Compound, Space group, Case, Method, Remark, Result
V3Pt4Ni, "Pmmm, no. 47", "neutral platinum-site vacancy (next to 4 Ni, 4 Pt and 4 V), 32-site supercell", HSE, -, mean density of states in a window of roughly ±0.4 eV centred on EF 0.651 states/eV per atom
Ru2Co4Cu, "P3m1, no. 156", "silver at the ruthenium position (site 2 of 4), 25% Ag doping", r²SCAN, -, mean density of states in a window of roughly ±0.4 eV centred on EF 0.851 states/eV per atom; near-EF spin polarization -30.46 %; net spin magnetization integrated over the cell 14.27 Bohr magnetons; maximum atom-resolved spin moment 1.957 Bohr magnetons
Sc3HfZr2Ru3Ir3, "Imm2, no. 44", -, MS-B86bl, -, mean density of states in a window of roughly ±0.4 eV centred on EF 0.318 states/eV per atom
Zr15TiCo8, "Imm2, no. 44", -, r²SCAN, -, mean density of states in a window of roughly ±0.4 eV centred on EF 1.042 states/eV per atom
Nb4Mo3Rh, "Pmmm, no. 47", "scandium at the niobium position (next to 4 Mo and 4 Rh), 1 in every 16 substituted", GGA-PBEsol, -, mean density of states in a window of roughly ±0.4 eV centred on EF 0.668 states/eV per atom
Ba4PtAg2, P-1, "neutral Ag-on-Pt antisite, 35-atom cell", r²SCAN, -, mean density of states in a window of roughly ±0.4 eV centred on EF 0.632 states/eV per atom
Sr2Pd4As3, C2, "neutral B interstitial, 36-atom cell", HSE, doubtful, mean density of states in a window of roughly ±0.4 eV centred on EF 0.259 states/eV per atom
Zr4C2NO, "Cmmm, no. 65", -, r²SCAN, -, mean density of states in a window of roughly ±0.4 eV centred on EF 0.272 states/eV per atom; shear modulus (VRH average) 158.7 GPa; polycrystalline Young's modulus (Hill) 388.5 GPa; enthalpy of mixing ΔH_mix from the Cmmm end members Zr4C3O and Zr4N3O -8.570 meV atom⁻¹; Poisson's ratio (Voigt–Reuss–Hill average) 0.224; longitudinal sound speed in the polycrystalline material 8.027 km s⁻¹
TiCrAl6, "P4/mmm, no. 123", -, r²SCAN, -, mean density of states in a window of roughly ±0.4 eV centred on EF 0.362 states/eV per atom; near-EF spin polarization -20.89 %; maximum atom-resolved spin moment 2.690 Bohr magnetons
TiTe, "P4/nmm, no. 129", -, DFT-LDA, -, mean density of states in a window of roughly ±0.4 eV centred on EF 0.842 states/eV per atom
Zr3S3Se2Te, "P3m1, no. 156", "scandium at the zirconium position (next to 6 S), 1 in every 12 substituted", DFT-LDA, -, mean density of states in a window of roughly ±0.4 eV centred on EF 0.215 states/eV per atom
Co3AgCu2, "Cm, no. 8", -, GGA-PBEsol, -, mean density of states in a window of roughly ±0.4 eV centred on EF 0.964 states/eV per atom; near-EF spin polarization -65.34 %; maximum atom-resolved spin moment 1.673 Bohr magnetons
Ti3Ge, Pm-3n, -, v2-sregTM, -, mean density of states in a window of roughly ±0.4 eV centred on EF 1.399 states/eV per atom
Cr23C6, "Fm-3m, no. 225", "germanium at the chromium position (12-fold site), 1 in every 23 substituted", HSE, -, mean density of states in a window of roughly ±0.4 eV centred on EF 0.463 states/eV per atom
PtAu2Zn, "I-4m2, no. 119", "neutral platinum on the gold site (site 2 of 2), 32-site supercell", HSE, -, mean density of states in a window of roughly ±0.4 eV centred on EF 0.215 states/eV per atom
Ca2Au4Zn3Sn, "P-4m2, no. 115", -, BEEF-vdW, -, mean density of states in a window of roughly ±0.4 eV centred on EF 0.392 states/eV per atom